DFT results

PtPdSTe [R3m, No. 160], on the lattice of PtNiSTe / vdW-DF-cx / electronic density of states near the Fermi level (within about 0.2 eV): 0.590 states/eV per atom / average v_F: 5.541 10⁵ m/s